formula	system	functional	remark	total electron ionization (EI) cross-section maximum [Å²]	incident electron energy at maximum ionization cross section [eV]
gaseous Nb(NtBu)Br3	name: tribromo(tert-butylimido)niobium	binary-encounter-Bethe (BEB) theory on Hartree-Fock orbitals with an ωB97M-V threshold	not checked against measurements; Hartree-Fock's electronic state may differ from DFT's	27.1	70
gaseous AlCl2(NC4H8)	name: dichloro(pyrrolidino)aluminium	binary-encounter-Bethe (BEB) theory on Hartree-Fock orbitals with an ωB97M-V threshold	not checked against measurements	20.2	74
gaseous SnMe2(OMe)	name: methoxodimethyltin	binary-encounter-Bethe (BEB) theory on Hartree-Fock orbitals with an ωB97M-V threshold	not checked against measurements	14.2	72
gaseous BClI	name: chloroiodoboron	binary-encounter-Bethe (BEB) theory on Hartree-Fock orbitals with an ωB97M-V threshold	not checked against measurements	10.0	60
gaseous VS2	name: vanadium disulfide	binary-encounter-Bethe (BEB) theory on Hartree-Fock orbitals with an ωB97M-V threshold	not checked against measurements; its ionization threshold is unsure; Hartree-Fock's electronic state may differ from DFT's	10.7	64
gaseous BMeEt	name: ethyl(methyl)boron	binary-encounter-Bethe (BEB) theory on Hartree-Fock orbitals with an ωB97M-V threshold	not checked against measurements	10.8	71
gaseous AsI2	name: arsenic diiodide	binary-encounter-Bethe (BEB) theory on Hartree-Fock orbitals with an ωB97M-V threshold	not checked against measurements	14.4	53
gaseous Re(OH)	name: hydroxorhenium	binary-encounter-Bethe (BEB) theory on Hartree-Fock orbitals with an ωB97M-V threshold	not checked against measurements; Hartree-Fock's electronic state may differ from DFT's	7.13	72
gaseous TiClBr3	name: tribromochlorotitanium	binary-encounter-Bethe (BEB) theory on Hartree-Fock orbitals with an ωB97M-V threshold	not checked against measurements; Hartree-Fock's electronic state may differ from DFT's	16.8	68
gaseous GaMe(SH)	name: methyl(sulfanyl)gallium	binary-encounter-Bethe (BEB) theory on Hartree-Fock orbitals with an ωB97M-V threshold	not checked against measurements	10.3	65
gaseous La(OH)	name: hydroxolanthanum	binary-encounter-Bethe (BEB) theory on Hartree-Fock orbitals with an ωB97M-V threshold	not checked against measurements; its ionization threshold is unsure; Hartree-Fock's electronic state may differ from DFT's	9.95	42
gaseous Si(OH)(OEt)3	name: triethoxy(hydroxy)silane	binary-encounter-Bethe (BEB) theory on Hartree-Fock orbitals with an ωB97M-V threshold	not checked against measurements	23.8	85